Q: What does PBEsol give for configuration 127378 of 1 Ge and 3 O added to Si(001) lacking 1 host Si?
A: The energy referenced to the starting point is -4.85 eV.

Task: estimate the PBEsol result for HfO2: monoclinic HfO2 with 1 C and 2 N added, and 2 O removed, structure 61decd.
Answer: energy referenced to the starting point -4.00 eV